Computed values

Crystal, Symmetry, System, Theory, Remark, Result
In5GaAs3Bi3, "P3m1, #156", -, GGA-PBEsol, -, DOS near EF (about ±0.4 eV) 0.138 states/eV per atom; Hill shear modulus 17.00 GPa; Young's modulus E in the Hill approximation 45.15 GPa; C11 67.39 GPa; C12 32.67 GPa; C13 28.74 GPa
TlCaO6I, "P312, #149", -, SevenNet-0+D3(BJ) (machine-learned potential), without LO-TO splitting, highest-frequency Γ mode without LO–TO splitting 637 1/cm
Fe, "Fm-3m, #225", external pressure of 7.5 GPa, TPSS, doubtful, DOS near EF (about ±0.2 eV) 1.589 states/eV per atom; avg. Fermi velocity vF 3.812 10⁵ m/s
SnCd2SiP4, "I-4, #82", "biaxial ε∥ = +1.2%, (110) plane", DFT-LDA, -, calculated lowest direct bandgap 0.890 eV
SnLi2O3, "Cmc21, #36", -, PET-MAD-S 1.6 (machine-learned potential), without LO-TO splitting, highest-frequency Γ mode without LO–TO splitting 704 1/cm
AlIn2N3, "Cmc21, #36", -, HSEsol, -, calculated lowest direct bandgap 2.018 eV
Na3IF2, "P-3m1, #164", -, r²SCAN, -, mean atomic volume 18 Å3/atom
V3MoTi4C4, "R3m, #160", -, GGA-PBEsol, without LO-TO splitting, highest-frequency Γ mode without LO–TO splitting 742 1/cm
CdNa2STe, "P3m1, #156", under +3.38% shear between [1-100] and [0001], SOGGA, -, lowest zone-centre optic mode frequency (negative when imaginary) 77.93 1/cm
GaAuLa, "Imm2, #44", -, GGA-PBEsol, -, heat of formation -0.8 eV/atom
SrMgSi4, P6/mmm, -, MS1, -, calculated VBM–CBM gap 0.0 eV
stannite-type SnCdCu2S4, -, -, PET-OMat-S (machine-learned potential), -, largest normal-mode wavenumber at the simulation cell's Brillouin-zone center 323.6 1/cm
ordered Ge2.5Si1.5C, "R3m, #160", -, PET-MAD-S 1.6 (machine-learned potential), -, mean atomic volume 17 Å3/atom
Rb2Cu2HfS4, C222, "+3% uniaxial strain along [001], other dimensions held", PET-MAD-S 1.6 (machine-learned potential), -, E_strain 4.913 meV per atom; axial stress under uniaxial loading (tensile positive) 2.100 GPa
InGeS3, "C2/m, #12", -, rVV10, -, mean atomic volume 23 Å3/atom
ordered CuS0.5Te0.5, "P-4m2, #115", -, PBEsol+DMFT, -, max. long-lived d moment (PM state) 0.012 μB; maximum equal-time d-shell moment 0.422 μB; mass enhancement factor 1.010
SnPbCl4, P-1, -, r²SCAN, -, conduction-band effective mass 0.70 m₀
CoPt4Ni, P4/mmm, -, HISS, -, calculated VBM–CBM gap 0.0 eV
GaCdAsS, "R3m, #160", "biaxial ε∥ = +1%, (0001) plane", DFT-LDA, -, E_strain 1.903 meV per atom; mean biaxial stress (tension positive) 1.351 GPa
AlV, "Cmmm, #65", -, GGA-PBEsol, without LO-TO splitting, highest-frequency Γ mode without LO–TO splitting 337 1/cm
PtBaSe6, "P-1, #2", -, GGA-PBEsol, -, unit cell dimension a 5.787 angstrom; cell length b 6.083 angstrom; c lattice constant 7.779 angstrom; crystallographic density Dx 5.225 g/cc; average nearest-neighbor distance ⟨dNN⟩ 2.519 angstrom
PtNaRbC2, "P3m1, #156", -, GGA-PBEsol, -, calculated lowest direct bandgap 0.575 eV
Bi2SnPd, "Cmmm, #65", -, optB88-vdW, doubtful, avg. Fermi velocity vF 7.923 10⁵ m/s
ZrZnBi, I4/mmm, -, HSE, -, incompressibility 69 GPa